First-principles data

At the PBE with spin-orbit coupling, by independent particles and with the shift to HSE06's gap, where absorption reaches 1 per μm level, Mg3SbN (Pm-3m) (gap: HSE06, wavelength: 589, thickness: 500) (remark: by direct transitions alone, 0.17 eV above the indirect gap) shows a photon energy at which the absorption coefficient reaches 1 μm⁻¹ with spin-orbit coupling of 1.43 eV.
According to r2SCAN with spin-orbit coupling, by independent particles and with the shift to HSE06's gap, where absorption reaches 1 per μm, Ca$_{4}$AsCl$_{5}$ (P-3m1) (gap: HSE06, wavelength: 589, thickness: 500) has a photon energy at which the absorption coefficient reaches 1 μm⁻¹ with spin-orbit coupling of 3.03 eV.